Simulation summary

Formula & Symmetry & Case & Theory & Remark & Result \\
\hline
Pt2NbS5Se & P3m1, trigonal & - & DFT (LDA) & - & DOS near E_F (about ±0.2 eV) 0.277 states/eV per atom \\
Cu3Au-type InPt3 & - & - & DFT (PBEsol) & - & DOS near E_F (about ±0.2 eV) 0.755 states/eV per atom; mean Fermi speed 3.940 10⁵ m/s \\
IrCsS2 & R-3m, rhombohedral & - & TPSS & doubtful & DOS near E_F (about ±0.2 eV) 0.526 states/eV per atom \\
RuTi3 & Cmcm, orthorhombic & - & BEEF-vdW & - & DOS near E_F (about ±0.2 eV) 1.057 states/eV per atom; relative energy vs. the Immm polymorph 35.58 meV per atom \\
VNbTa2N4 & Pmm2, orthorhombic & - & r2SCAN+SOC & - & DOS near E_F (about ±0.2 eV) 0.054 states/eV per atom \\
CdAg2GeS2Te2 & Fmm2, orthorhombic & - & DFT (PBEsol) & - & DOS near E_F (about ±0.2 eV) 0.074 states/eV per atom; VRH shear modulus G 14.08 GPa; Young's modulus E in the Hill approximation 38.83 GPa; Poisson's ratio (Hill) 0.379; aggregate compressional wave velocity V_P 3.577 km s⁻¹; aggregate shear-wave velocity V_S 1.578 km s⁻¹ \\
Hf3TaO & Pm-3m & +1.5% uniaxial strain along [110] & DFT (PBEsol) & - & DOS near E_F (about ±0.2 eV) 0.539 states/eV per atom; elastic strain energy 2.560 meV per atom; uniaxial stress (tension positive) 3.180 GPa \\
Al3Cu3Ni2 & P-62m, hexagonal & - & DFT (LDA) & - & DOS near E_F (about ±0.2 eV) 0.300 states/eV per atom \\
Sn3NiCo2 & C2/m, monoclinic & - & BEEF-vdW & - & DOS near E_F (about ±0.2 eV) 0.724 states/eV per atom \\
Sc2AsO2 & I4/mmm, tetragonal & - & DFT (r2SCAN) & - & DOS near E_F (about ±0.2 eV) 0.127 states/eV per atom \\
BiIn3Te4 & I4/mmm, tetragonal & - & mBEEF & doubtful & DOS near E_F (about ±0.2 eV) 0.510 states/eV per atom \\
Cu3Ti & I4/mmm, tetragonal & same cell size and shape as TiAl3 & r2SCAN+D3(BJ) & - & DOS near E_F (about ±0.2 eV) 0.724 states/eV per atom; mean Fermi speed 2.903 10⁵ m/s; spin polarization around the Fermi energy 36.66 %; largest local spin magnetic moment μ_spin 0.692 μB \\